[HSE06-D3(BJ)//r2SCAN+rVV10] (0001) surface of β-Si3N4 covered with NH2 (6.0 nm⁻²) and NH (6.0 nm⁻²), reaction N-H* + AlH3(NEtMe2) → N-AlH2(NEtMe2)* + H2 (first ligand exchange), slab area 1.50 nm² per cell: theoretical thin-slab Eg including surface states prior to reaction = 4.14 eV, top of the slab's occupied states referenced to vacuum before the step = -4.87 eV, energy of the slab's lowest unoccupied state relative to the vacuum level before reaction = -0.73 eV, theoretical thin-slab Eg at the TS including surface states = 3.80 eV, theoretical HOMO–LUMO gap of the thin slab after reaction (including surface states, any gaseous by-product removed) = 3.97 eV, highest occupied level of the slab relative to the vacuum level after the reaction and removal of any gaseous product = -4.52 eV
[HSE06-D3(BJ)//r2SCAN+rVV10] hydroxylated α-cristobalite SiO2(101) (single silanols, 4.9 OH/nm²), reaction O-SiHCl(OH)* + H2O → O-SiH(OH)2* + HCl (co-reactant's ligand exchange; following O-H* + SiHCl3 → O-SiHCl2* + HCl and then O-SiHCl2* + H2O → O-SiHCl(OH)* + HCl; the grafted Si is bonded to one O of the surface), slab area 1.63 nm² per cell: theoretical thin-slab Eg including surface states prior to reaction = 7.73 eV, top of the slab's occupied states referenced to vacuum before the step = -9.09 eV, energy of the slab's lowest unoccupied state relative to the vacuum level before reaction = -1.36 eV, theoretical HOMO–LUMO gap of the thin slab after reaction (including surface states, any gaseous by-product removed) = 7.41 eV, highest occupied level of the slab relative to the vacuum level after the reaction and removal of any gaseous product = -8.89 eV, post-reaction slab LUMO (vs. vacuum, any volatile product removed) = -1.48 eV